Computed values

* Ta6W5Al (Immm, no. 71): GGA-PBEsol K_0 245 GPa
* IrCuNi2Al4 (R-3m, no. 166): GGA-PBEsol K_0 177 GPa